First-principles data

AlB4N4P (space group R3m) / PET-MAD-S 1.6 (machine-learned potential) / lowest zone-centre optic mode frequency (negative when imaginary): 161.7 1/cm
K₄H₄TeS₃ (space group No. 1) / PBEsol / lowest zone-centre optic mode frequency (negative when imaginary): 46.25 1/cm
half-Heusler ZrPdGe / AM05 / lowest zone-centre optic mode frequency (negative when imaginary): 188.0 1/cm / birefringence n∥ − n⊥ relative to the optic axis: 0.000
TiIrRhCd (space group No. 119), keeping the TiIrRhIn lattice / r2SCAN / lowest zone-centre optic mode frequency (negative when imaginary): 128.1 1/cm
Ti₂RhPtGa₂ (space group No. 187), biaxially strained by +1.6% in the (0001) plane / SevenNet-l3i5 (machine-learned potential) / lowest zone-centre optic mode frequency (negative when imaginary): 36.53 1/cm
BaZrAs₂O₈ (space group No. 164) / HSE06 / lowest zone-centre optic mode frequency (negative when imaginary): -42.14 1/cm
Li₆AgAuO₂ (space group No. 187) / PBEsol / lowest zone-centre optic mode frequency (negative when imaginary): -49.92 1/cm
CBrN (space group Pmmn), at 6 GPa / PET-OMat-S+D3(BJ) (machine-learned potential) / lowest zone-centre optic mode frequency (negative when imaginary): 86.77 1/cm
Ba₃CdN₂O (space group No. 123) / HSE06 / lowest zone-centre optic mode frequency (negative when imaginary): 31.09 1/cm
GeH3Cl (space group Cmc21), at 3 GPa / PET-OMat-S+D3(BJ) (machine-learned potential) / lowest zone-centre optic mode frequency (negative when imaginary): 54.20 1/cm
TiIr₂Ga (space group No. 225), keeping the MnIr₂Ga lattice / HSE12 (remark: doubtful) / lowest zone-centre optic mode frequency (negative when imaginary): 32.56 1/cm
TiCoNiAl (space group No. 216) / PET-OMat-S (machine-learned potential) / lowest zone-centre optic mode frequency (negative when imaginary): 156.2 1/cm
HfZrAl (space group No. 194) / PBEsol / lowest zone-centre optic mode frequency (negative when imaginary): 74.40 1/cm / basal-plane resistivity due to electron-phonon scattering at 300 K: 59.44 micro-ohm cm / phonon-limited electrical resistivity ρc at 300 K: 35.20 micro-ohm cm / λep: 0.677 / mean free path le of conduction electrons at 300 K: 2.526 nm
hcp Ir (space group P63/mmc), +3.6% biaxial strain in the (11-20) plane / r2SCAN / lowest zone-centre optic mode frequency (negative when imaginary): 99.23 1/cm
YGa₂AlN₄ (space group No. 6) / SevenNet-l3i5 (machine-learned potential) / lowest zone-centre optic mode frequency (negative when imaginary): 115.2 1/cm
nickel disulfide (NiS₂) (space group No. 164), keeping the NiSe₂ lattice / rVV10 / lowest zone-centre optic mode frequency (negative when imaginary): 179.1 1/cm
RbVTe3 (space group C2221), on the lattice of CsVTe3 / PBEsol / lowest zone-centre optic mode frequency (negative when imaginary): 27.09 1/cm
BePb3S4 (space group I-42m) / HSE06 / lowest zone-centre optic mode frequency (negative when imaginary): -64.79 1/cm
Zr2N (space group I41/amd), +1.5% biaxial strain in the (001) plane / HSEsol / lowest zone-centre optic mode frequency (negative when imaginary): 168.3 1/cm
In₂GeI₄ (space group No. 12) / MACE-MPA-0 (machine-learned potential) / lowest zone-centre optic mode frequency (negative when imaginary): 17.72 1/cm
In2Ga2AlSb5 (space group R3m) / r2SCAN / lowest zone-centre optic mode frequency (negative when imaginary): 28.43 1/cm
Zn4As2IBr (space group I-4), -1.6% biaxial strain in the (100) plane / r2SCAN / lowest zone-centre optic mode frequency (negative when imaginary): 30.99 1/cm / ⟨ε∞⟩: 6.683 / directionally averaged long-wavelength refractive index: 2.585
Ir₃Co (space group No. 221) / HSE06 (remark: doubtful: a missing or small moment may come from starting with too little spin, or none) / lowest zone-centre optic mode frequency (negative when imaginary): 114.2 1/cm
AgBSe₂ (space group No. 12) / PET-MAD-S 1.6 (machine-learned potential) / lowest zone-centre optic mode frequency (negative when imaginary): 60.72 1/cm